DFT results

Mo2Re2S5Te3 (#6) / r2SCAN+rVV10 / lattice constant a: 5.707 Å / cell length b: 3.250 Å / c-axis length: 13.33 Å
IrSn (#164), W_Sn, 1 in 18 / r2SCAN / lattice constant a: 3.986 Å / c-axis length: 5.619 Å / avg. dopant–NN distance (6 neighbors): 2.525 Å / change in average atomic volume: -0.449 %
Nb2MoSi2 (P4/mbm) / r2SCAN / lattice constant a: 6.586 Å / c-axis length: 3.533 Å / density: 7.324 g/cc / ⟨dNN⟩: 2.511 Å / average distance d_avg from Nb to the 6 nearest atoms: 2.631 Å
Be2Hg2STe3 (#25) / r2SCAN / lattice constant a: 4.105 Å / cell length b: 4.176 Å / c-axis length: 12.23 Å
Al3P2Sb (#156) / r2SCAN / lattice constant a: 4.031 Å / c-axis length: 9.929 Å
MgPbSnS3 (#156) / r2SCAN / lattice constant a: 3.989 Å / c-axis length: 20.00 Å
NbVC (#12) / r2SCAN / lattice constant a: 10.78 Å / cell length b: 3.018 Å / c-axis length: 5.225 Å
moly disilicide (#62), Re_Mo, 12.5% Re / r2SCAN / lattice constant a: 6.066 Å / cell length b: 3.322 Å / c-axis length: 8.345 Å / avg. dopant–NN distance (9 neighbors): 2.585 Å / change in average atomic volume: -0.444 %
bismuth oxyselenide (#139), Sb_Bi, 1 in 18 / HSE06 / lattice constant a: 3.873 Å / c-axis length: 12.35 Å / avg. dopant–NN distance (4 neighbors): 2.101 Å / change in average atomic volume: 0.663 %
ZrPt2Se4Te2 (P3m1) / r2SCAN+D3(BJ) / lattice constant a: 3.819 Å / c-axis length: 16.97 Å
La2Ni4GeP3 (#115), Sb_Ge, 1 in 4 / r2SCAN / lattice constant a: 4.106 Å / c-axis length: 9.453 Å / avg. dopant–NN distance (4 neighbors): 2.442 Å / change in average atomic volume: 1.367 %
PdAl2 (#225), Co_Pd, 1 in 8 / r2SCAN / lattice constant a: 5.868 Å / avg. dopant–NN distance (8 neighbors): 2.424 Å / change in average atomic volume: -1.744 %